DFT results

We ran r2SCAN on r2SCAN+rVV10 geometries on a surface Si atom (bonded to 3 N; 0.1 Å below the surface's top heavy atom; one of 3 alike) of adsorbate-free β-Si<sub>3</sub>N<sub>4</sub>(10-10) and found that its ground-state QTAIM charge of Si is 2.98 e and its QTAIM charge of Si in the presence of the core hole, including the hole's charge is 2.87 e.

We ran r2SCAN on r2SCAN+rVV10 geometries on a surface Si atom (bonded to 3 O, and to F of the adsorbate; 1.8 Å below the adsorbate-free surface's top heavy atom) beside reacted XeF2 (split into FHOXe (with OH from the slab, with no bond to the surface) and F (on Si)) on α-cristobalite SiO2(101) with 4.9 single silanols per nm² (coverage 0.61 per nm²) (remark: other products may be lower) and found that its ground-state QTAIM charge of Si is 3.24 e and its QTAIM charge of Si in the presence of the core hole, including the hole's charge is 3.54 e.

When a surface Si atom (bonded to 3 Si, and to F of the adsorbate; 2.0 Å below the adsorbate-free surface's top heavy atom) beside reacted BF3 (split into CH3BF2 (with CH3 from the slab, with no bond to the surface) and F (on Si)) on Si(111), with one CH3 on each top Si atom (coverage 0.87 per nm²) is calculated with r2SCAN on r2SCAN+rVV10 geometries (remark: other products may be lower), the ground-state QTAIM charge of Si is 0.57 e and the QTAIM charge of Si in the presence of the core hole, including the hole's charge is -0.38 e.

When a surface Si atom (bonded to 3 Co and 2 Si, and to Zn of the adsorbate; level with the adsorbate-free surface's top heavy atom; one of 3 alike) beside reacted ZnEt2 (split into C2H5Zn (on Co and Si) and C2H5 (on Si)) on clean CoSi<sub>2</sub>(111) with the surface stacking sequence Si/Co/Si (at a coverage of 0.91/nm²) is calculated with r2SCAN on r2SCAN+rVV10 geometries (remark: other products may be lower), the ground-state QTAIM charge of Si is 0.40 e and the QTAIM charge of Si in the presence of the core hole, including the hole's charge is -0.45 e.